First-principles data

| formula | system | theory | remark | core-level Si 2p binding-energy shift (relative to the same atom without the defect) [eV] |
|---|---|---|---|---|
| SiO₂/Si(110) | Si atom (bonded to 1 H at 1.65 Å and 4 Si at 2.34 to 2.53 Å; bonded to the added H; 4.5 Å into the Si from the interface) at interstitial H (charge -1; 4.5 Å into the Si from the interface) in a stack | r2SCAN ΔSCF on HSE06 geometries | atoms' shifts narrowly missed their lab check; one small model of the interface; the frozen core made Si's shifts 12% too large in test molecules | -0.51 |